r²SCAN predicts that Heusler Pd₂SnY has a ΔEf of -0.89 eV/atom.

r2SCAN+rVV10 gives SrBr2·6H2O (P321) a ΔEf of -1.28 eV/atom. Measurements on SrBr2·6H2O (P321) find a formation enthalpy of -2531.3 kJ/mol for SrBr2(H2O)6 (298 K).

r2SCAN+U+rVV10 predicts that K2Co(C2O4)2·6H2O (P21/c) has a ΔEf of -1.30 eV/atom.

r2SCAN+U+rVV10 gives (NH₄)₂CrCl₅·H₂O (Pnma) a ΔEf of -0.93 eV/atom.

r²SCAN gives Mn2FeGeC (C2/m) a ΔEf of -0.05 eV/atom.

r²SCAN predicts that CsSiBO4 (Pna21) has a ΔEf of -2.72 eV/atom.

r2SCAN+rVV10 predicts that InKMgP₂ (C2/m) has a ΔEf of -0.59 eV/atom.

r2SCAN+rVV10 predicts that C16H14ClNO4 (P-1) has a ΔEf of -0.23 eV/atom.

r2SCAN+rVV10 gives Mn₂PaSe₆Tl₃ (C2/m) a ΔEf of -0.96 eV/atom.

r2SCAN+rVV10 predicts that Br₈Cs₂NbRb (P2/m) has a ΔEf of -1.44 eV/atom.

r²SCAN gives Ag₂AuSn₄ (C2/m) a ΔEf of 0.03 eV/atom.

r²SCAN predicts that ZrZnIn (P63/mmc) has a ΔEf of -0.36 eV/atom.

r2SCAN+rVV10 predicts that Ba₂In₂MgP₄ (C2/m) has a ΔEf of -0.84 eV/atom.

r²SCAN gives La5Sc4Ag4 (I4/m) a ΔEf of -0.12 eV/atom.

r²SCAN gives AgS₈Ti₄ (C2/m) a ΔEf of -1.39 eV/atom.

r²SCAN gives TiRh5Zn4 (P4/mmm) a ΔEf of -0.60 eV/atom.

r2SCAN+U gives Hg1223 (P4/mmm) a ΔEf of -1.97 eV/atom.

r²SCAN gives La₂Pt₄Zn₅ (Fmmm) a ΔEf of -0.81 eV/atom.

r²SCAN predicts that Mo₇Ta (Pmmm) has a ΔEf of -0.07 eV/atom.

r2SCAN+U gives Mg₃₀NbNiO₃₂ (P4/mmm) a ΔEf of -2.92 eV/atom.

r2SCAN+rVV10 gives F₆Hg₂U (P-31m) a ΔEf of -2.83 eV/atom.

r2SCAN+rVV10 gives BaSnSe2F (P4/nmm) a ΔEf of -1.94 eV/atom.

r2SCAN+rVV10 gives CsS₆TaU (P312) a ΔEf of -1.28 eV/atom.

r²SCAN gives HfZr12In3 (P4/mmm) a ΔEf of -0.20 eV/atom.

r2SCAN+rVV10 gives BaSbSr (F-43m) a ΔEf of -1.02 eV/atom.

r²SCAN gives Cu₄Zn₃ (R-3) a ΔEf of -0.09 eV/atom.

r²SCAN gives MnPd₁₅Zn₄ (P4/mmm) a ΔEf of -0.33 eV/atom.

r²SCAN gives BCo₄U (P6/mmm) a ΔEf of -0.20 eV/atom.

r²SCAN predicts that GaLiSr (I4/mmm) has a ΔEf of -0.36 eV/atom.

r2SCAN+rVV10 predicts that AtBiRaSr (R3m) has a ΔEf of -1.37 eV/atom.

r2SCAN+U gives Ca₂F₈SrV (P2/m) a ΔEf of -3.88 eV/atom.

r²SCAN gives CoIr₃ (Imm2) a ΔEf of 0.00 eV/atom.